First-principles data

| crystal | symmetry | system | method | remark | average electron effective mass [m_0] |
|---|---|---|---|---|---|
| BiPb2TaO6 | Pmm2 | - | PBE | - | 0.54 |
| TaVO5 | P1 | constrained to the TaNbO5 lattice | AM05 | doubtful | 4.63 |
| LaGaB2O6 | R3 | - | PBE | - | 0.66 |
| In3GaAl2N6 | Cm | -1.2% equibiaxial strain in (001) | PBEsol | - | 0.14 |
| pyrochlore indium germanate | - | pressure: 6 GPa | PBEsol | - | 0.20 |
| Sr3Hf2SnO9 | P4/mmm | +1.8% shear strain between [110] and [001] | r²SCAN | - | 0.43 |
| Cs2Pt3S2Se2 | Fmm2 | uniaxially strained by -1.5% along [100] | PBEsol | doubtful | 0.99 |
| barium nitridoborate (Ba3B2N4) | P212121 | +2.4% (001) biaxial strain, out-of-plane dimension fixed | PBEsol | doubtful: the result may have an error that comes from the set-up or the analysis | 0.68 |
| LiCu2SbI6 | P4/m | - | PBE | doubtful: the gap is so narrow that the bands may be inverted | 0.04 |
| PbCaZr2O6 | Cmmm | - | PBE | - | 0.67 |
| ordered W0.75Mo0.25SSe | Pm | - | r2SCAN+rVV10 | doubtful | 0.61 |
| B6N5P | P-6m2 | - | LDA | - | 0.12 |
| dipotassium tungstate (K2WO4) | Fd-3m | - | PBE | - | 0.61 |
| mercury(I) bromide (HgBr) | I4/mmm | +2.25% [110]/[001] shear strain | r2SCAN+D3(BJ) | - | 0.35 |
| GeC7 | P-43m | +0.5% equibiaxial strain in (001) | PBE | - | 0.43 |
| Lu4Ti3O12 | R-3 | - | PW91 | - | 1.43 |